{"compound": "RbBeCl3", "space_group": "Cmc21", "system": "+2.4% uniaxial strain along [001]", "method": "GGA-PBEsol", "energy relative to the unstrained cell [meV/atom]": 1.448, "uniaxial stress, positive in tension [GPa]": 0.705}